Calculated properties

Task: estimate the DFT (PBEsol) result for HfWTi2Si4 (space group No. 6) (uniaxially strained by +2% along [010]).
Answer: density of states within about 0.2 eV of the Fermi energy 0.642 states/eV per atom, E(ε) − E(0) 2.833 meV/atom and uniaxial normal stress (compression negative) 2.706 GPa